Within r²SCAN, Ti2NbZn2 in P-1, #2 is found to have an absorption of a small sphere in water (400 to 700 nm) of 12 μm²/μm³ and an absorption of a small sphere in water (700 to 1350 nm) of 4.6 μm²/μm³.

Y2ZnGa2 in P4/mbm, #127 was studied in r²SCAN, where its absorption of a small sphere in water (400 to 700 nm) equals 17 μm²/μm³ and its absorption of a small sphere in water (700 to 1350 nm) equals 5.7 μm²/μm³.

Within r²SCAN, Ba2PdScO6 in Fm-3m is found to have an absorption of a small sphere in water (400 to 700 nm) of 8.0 μm²/μm³ and an absorption of a small sphere in water (700 to 1350 nm) of 3.6 μm²/μm³.

Within r²SCAN, YScIr in C2/m, #12 is found to have an absorption of a small sphere in water (400 to 700 nm) of 17 μm²/μm³ and an absorption of a small sphere in water (700 to 1350 nm) of 5.5 μm²/μm³.

Within r²SCAN, Au6Zn2Ge in C2/m, #12 is found to have an absorption of a small sphere in water (400 to 700 nm) of 16 μm²/μm³ and an absorption of a small sphere in water (700 to 1350 nm) of 2.3 μm²/μm³.

Sc2AuAl3 in R-3m, #166 was studied in r²SCAN, where its absorption of a small sphere in water (400 to 700 nm) equals 20 μm²/μm³ and its absorption of a small sphere in water (700 to 1350 nm) equals 6.3 μm²/μm³.

Within r²SCAN, Ni6Zn2B in Fm-3m is found to have an absorption of a small sphere in water (400 to 700 nm) of 22 μm²/μm³ and an absorption of a small sphere in water (700 to 1350 nm) of 3.9 μm²/μm³.

Within r²SCAN, Y4Au5In in P4/mmm is found to have an absorption of a small sphere in water (400 to 700 nm) of 27 μm²/μm³ and an absorption of a small sphere in water (700 to 1350 nm) of 5.4 μm²/μm³.

Within r²SCAN+rVV10, In8SbAs7 in F-43m is found to have an absorption of a small sphere in water (400 to 700 nm) of 8.3 μm²/μm³ and an absorption of a small sphere in water (700 to 1350 nm) of 1.4 μm²/μm³.

Within r²SCAN+rVV10, Ca2YMgTe4 in P2/m, #10 is found to have an absorption of a small sphere in water (400 to 700 nm) of 2.3 μm²/μm³ and an absorption of a small sphere in water (700 to 1350 nm) of 13 μm²/μm³.

PdAuSb4 in P21/c, #14 was studied in r²SCAN, where its absorption of a small sphere in water (400 to 700 nm) equals 9.6 μm²/μm³ and its absorption of a small sphere in water (700 to 1350 nm) equals 3.1 μm²/μm³.

Sc3Cu2Ag3 in P-62m, #189 was studied in r²SCAN, where its absorption of a small sphere in water (400 to 700 nm) equals 26 μm²/μm³ and its absorption of a small sphere in water (700 to 1350 nm) equals 6.5 μm²/μm³.

ordered Sr0.5Ca0.5Cu2Ge in P-6m2, #187 was studied in r²SCAN, where its absorption of a small sphere in water (400 to 700 nm) equals 24 μm²/μm³ and its absorption of a small sphere in water (700 to 1350 nm) equals 5.5 μm²/μm³.

Within r²SCAN, Pd2Ag2Au7 in Immm, #71 is found to have an absorption of a small sphere in water (400 to 700 nm) of 22 μm²/μm³ and an absorption of a small sphere in water (700 to 1350 nm) of 5.7 μm²/μm³.

Within r²SCAN, Zr4SiAs in P4/mcc, #124 is found to have an absorption of a small sphere in water (400 to 700 nm) of 14 μm²/μm³ and an absorption of a small sphere in water (700 to 1350 nm) of 4.4 μm²/μm³.

YPdAu in I4mm was studied in r²SCAN, where its absorption of a small sphere in water (400 to 700 nm) equals 18 μm²/μm³ and its absorption of a small sphere in water (700 to 1350 nm) equals 7.2 μm²/μm³.